DFT results

crystal, space group, case, method, result
C-type Y₂O₃, -, "(N_O + Si_Y) complex, charge state +1, C1 symmetry", DFT-r2SCAN, ⟨d(Si–O)⟩ over 3 O neighbors of the defect Si 1.689 Å; N-Si bond distance at the defect site 1.778 Å; total spin moment m_spin 1 μB
HfO2, Pca21, "Si on Hf's site next to Si on Hf's site, charge -2, C1 symmetry", RPBE at r2SCAN's lattice, average distance to 3 neighbouring O atoms from the defect Si whose closest O is nearer 1.669 Å; mean Si–O distance over 3 neighbors of the defect Si with the longer nearest-O distance 1.674 Å